Calculated properties

compound	case	theory	remark	Ir 4f7/2 binding energy (referenced to the Fermi level, calibrated to one measured line) [eV]	E$_{B}$(Ir 4f7/2) − E$_{B}$(substrate Ir 4f7/2) [eV]	initial-state contribution to the Ir 4f7/2 core-level shift relative to the substrate peak [eV]	final-state component of the Ir 4f7/2 CLS (referenced to the substrate line) [eV]
(2×2) phase of fcc-site O on Ir(111) at 1/4 ML coverage	surface Ir atom (bonded to 9 Ir, and to S of the adsorbate; 1.1 Å below the adsorbate-free surface's top heavy atom) beside intact adsorbed MeSH, coverage 0.98 per nm²	r2SCAN ΔSCF on r2SCAN+rVV10 geometries	its lab check passed, but had no case like this	60.52	-0.29	-0.47	0.18